Computed values

Sr3Ru2O7 (space group I4/mmm) (-1.2% uniaxial strain along [001]) was studied in PBEsol, where its density of states within about 0.4 eV of the Fermi energy equals 0.440 states/eV per atom, its spin polarization around the Fermi energy equals -17.69 %, its largest atomic spin magnetic moment equals 1.256 Bohr magnetons, its E_strained − E_unstrained equals 0.599 meV atom⁻¹ and its uniaxial stress (+ tensile, − compressive) equals -2.218 GPa.
SnMo3Te8 (space group Pm) was studied in r2SCAN, where its density of states within about 0.4 eV of the Fermi energy equals 0.468 states/eV per atom.
Co3NiSi8 (space group R-3m) (-3% biaxial strain in the (0001) plane) was studied in PBE+D2, where its density of states within about 0.4 eV of the Fermi energy equals 0.256 states/eV per atom.
ordered Co2Si0.75Ge0.25 (space group Pm) was studied in PBE, where its density of states within about 0.4 eV of the Fermi energy equals 0.984 states/eV per atom, its spin polarization around the Fermi energy equals -13.30 % and its largest atomic spin magnetic moment equals 0.560 Bohr magnetons.
Pt4Se5Te3 (space group P3m1) (+2% uniaxial strain along [1-100]) was studied in PBE+D3(BJ), where its density of states within about 0.4 eV of the Fermi energy equals 0.328 states/eV per atom, its E_strained − E_unstrained equals 3.244 meV atom⁻¹ and its uniaxial stress (+ tensile, − compressive) equals 2.509 GPa.
Within PBEsol, InRu6La2Si3 (space group Pmm2) (under uniaxial strain of +3% in the [001] direction, other dimensions fixed) is found to have a density of states within about 0.4 eV of the Fermi energy of 0.836 states/eV per atom and a uniaxial stress (+ tensile, − compressive) of 4.705 GPa.
Ga4Ta2ScYAs4 (space group C222) was studied in PW91, where its density of states within about 0.4 eV of the Fermi energy equals 0.431 states/eV per atom.
Within PBEsol, Fe (space group Fm-3m) (spins alternating (001) planes) is found to have a density of states within about 0.4 eV of the Fermi energy of 1.317 states/eV per atom and a total energy with respect to the ferromagnetically initialised solution of -33.89 meV per Fe atom.
MoW2TiS8 (space group P3m1) (ε_[11-20] = +1.5%, uniaxial) was studied in revTPSS, where its density of states within about 0.4 eV of the Fermi energy equals 0.132 states/eV per atom.
NaCaO2 (space group P4/mmm) was studied in PBEsol (remark: doubtful), where its density of states within about 0.4 eV of the Fermi energy equals 1.064 states/eV per atom.
Within PW91, Bi7Pt4Sb (space group R3) is found to have a density of states within about 0.4 eV of the Fermi energy of 0.390 states/eV per atom.
Hf6C5 (space group C2/m) (+2.4% biaxial strain in the (001) plane) was studied in PBEsol, where its density of states within about 0.4 eV of the Fermi energy equals 0.242 states/eV per atom, its E_strained − E_unstrained equals 20.40 meV atom⁻¹ and its mean in-plane stress σ∥ (positive = tensile) equals 10.20 GPa.